hybrid DFT (HSE06) run on BiSbIn2O6 (space group #146) (remark: doubtful) finished: mixing energy relative to BiInO3 and SbInO3 in the R3c structure = 12.18 meV/atom